Simulation summary

orthorhombic SnHfTe4 (space group Cmc21); r²SCAN+rVV10 and r²SCAN; elastic stiffness C44 13.2 GPa; elastic stiffness C55 20.1 GPa; elastic stiffness C66 15.4 GPa